DFT results

Formula, Symmetry, System, Theory, Result, experiment
Rb2Ba2BiSb, P-4m2, on the lattice of K2Ba2BiSb, PBEsol, frequency of the lowest Γ-point optical mode (negative values denote imaginary frequencies) 24.79 cm-1, -
orthorhombic Mo2NiRh, Pmm2, -, PBEsol, frequency of the lowest Γ-point optical mode (negative values denote imaginary frequencies) 115.4 cm-1; dimensionless electron–phonon coupling λel-ph 0.369; electron mean free path (EMFP) at 300 K 5.976 nm, -
tetragonal RbHI2, I4/mcm, -, PBEsol, frequency of the lowest Γ-point optical mode (negative values denote imaginary frequencies) 21.44 cm-1; ε∞ (isotropic average) 3.496; isotropically averaged refractive index n(λ → ∞) 1.870; ne − no -0.284, -
TaTiN2, Cmc21, -, PET-OMat-S (machine-learned potential), frequency of the lowest Γ-point optical mode (negative values denote imaginary frequencies) 174.4 cm-1, -
tetragonal TiCoSi, P4/nmm, -, LDA, frequency of the lowest Γ-point optical mode (negative values denote imaginary frequencies) 172.5 cm-1, -
coesite (SiO2), -, +1% biaxial strain in the (010) plane, PBEsol, frequency of the lowest Γ-point optical mode (negative values denote imaginary frequencies) 70.68 cm-1; ε∞ (isotropic average) 2.669; isotropically averaged refractive index n(λ → ∞) 1.634, "unstrained SiO2 (amorphous): electronic permittivity 2.15 (high-frequency dielectric constant); unstrained SiO2 (coesite, C2/c): refractive index 1.59 (at 589 nm, mean index)"
L12 Ni3Ge, -, -0.8% uniaxial strain along [111], LDA, frequency of the lowest Γ-point optical mode (negative values denote imaginary frequencies) 173.6 cm-1, -
As2Se3, C2/m, "-1.5% uniaxial strain along [010], other dimensions held", HSE06+D3(BJ), frequency of the lowest Γ-point optical mode (negative values denote imaginary frequencies) 54.84 cm-1, -
monoclinic Ta4NiIr7, C2/m, -1% biaxial strain in the (001) plane, r2SCAN, frequency of the lowest Γ-point optical mode (negative values denote imaginary frequencies) 58.77 cm-1, -
A15 V3Au, Pm-3n, -, MACE-MPA-0 (machine-learned potential), frequency of the lowest Γ-point optical mode (negative values denote imaginary frequencies) 72.67 cm-1, -
CoGaSn, F-43m, -, SevenNet-l3i5 (machine-learned potential), frequency of the lowest Γ-point optical mode (negative values denote imaginary frequencies) 126.0 cm-1, -
tetragonal Y2AgCu, P4/mmm, -, PET-MAD-S 1.6 (machine-learned potential), frequency of the lowest Γ-point optical mode (negative values denote imaginary frequencies) 52.46 cm-1, -